Computed values

Tl2SnCl4F2 (C2/m) / r2SCAN+rVV10 / formation energy: -1.69 eV/atom
CuScSnS$_{3}$ (Pnma, orthorhombic) / r²SCAN / electron mass (along b): 0.62 m_e / electron mass (along a): 1.8 m_e / electron mass (along c): 2.2 m_e
Sr$_{3}$Au$_{9}$Ga$_{2}$ (Immm, orthorhombic) / r²SCAN / states at the Fermi level: 0.34 per eV per atom
Ba$_{2}$(CN$_{2}$)Cl$_{2}$ (C2/m, monoclinic) / r2SCAN+rVV10 / energy above hull: 0.0 meV/atom / cohesive energy: 5.36 eV/atom / density: 3.74 g/cm³
Ti$_{4}$InC$_{2}$Sb (P$\bar{6}$m2, hexagonal) / r²SCAN / plasma frequency: 3.82 eV / rms Fermi velocity: 4.80 ×10⁵ m/s / resistivity times mean free path: 16.5 ×10⁻¹⁶ Ω m² / lowest plasma frequency: 1.85 eV / highest plasma frequency: 4.49 eV / resistivity times mean free path along best axis: 12.0 ×10⁻¹⁶ Ω m²
Rb$_{2}$Ti(IO$_{3}$)$_{6}$ (R$\bar{3}$, rhombohedral) / r2SCAN shifted to the HSE06 gap / refractive index at 589 nm (across c): 2.06 / refractive index at 589 nm (along c): 2.11
Ba$_{2}$Ni$_{3}$Si$_{5}$ (Ibam, orthorhombic) / r²SCAN / colour CIELAB (L*): 71 / colour CIELAB (a*): -1 / colour CIELAB (b*): 3 / colour CIELAB (C*): 3
Ti$_{2}$SnS$_{4}$ (C2/m, monoclinic) / r²SCAN / elastic constant (C46): -13.2 GPa